Y5PtZn4 (P4/mmm), (101) surface, 13.8 Å film; PET-OMAD-S (machine-learned potential); surface energy: 1.22 J/m2
PtPu<sub>2</sub> (Pnma), (010) facet, 8.2 Å film; optPBE-vdW (remark: doubtful: it includes the strain energy of another functional's geometry); surface energy: 1.09 J/m2
BaMgAuAg (R3m), (11-20) surface, 4.7 Å film; hybrid DFT (HSE06) (remark: doubtful: it includes the strain energy of another functional's geometry); surface energy: 0.59 J/m2
Hf<sub>4</sub>InSn (P4/mcc), (101) facet, 6.5 Å film; hybrid DFT (HSE06) (remark: doubtful: it includes the strain energy of another functional's geometry); surface energy: 1.62 J/m2
ZrTiNbN3 (I4mm), (110) surface, 6.6 Å film; DFT (PBEsol); surface energy: 1.47 J/m2
Ag<sub>2</sub>Ca<sub>4</sub>GaZn (R-3m), (11-20) facet, 12.8 Å film; HSEsol (remark: doubtful: it includes the strain energy of another functional's geometry); surface energy: 0.73 J/m2
Ag<sub>4</sub>AlAu (Cmmm), (010) facet, 12.5 Å film; r²SCAN+SOC; surface energy: 1.11 J/m2
cubic Al<sub>3</sub>Zr, (111) facet, 9.4 Å film; PET-OMat-S (machine-learned potential); surface energy: 1.10 J/m2